Calculated properties

Cu2S4SnZn (I-4) (biaxial ε_∥ = +2.4%, (001) plane) was studied in PET-OMAD-S (machine-learned potential), where its energy relative to the unstrained structure equals 4.923 meV/atom and its mean in-plane stress σ_∥ (positive = tensile) equals 1.674 GPa.